Simulation summary

r2SCAN-D4//ωB97X-D3(BJ) run on gaseous Ru(NH2)F4 finished: energy of the quartet relative to the doublet = 2.7 kJ/mol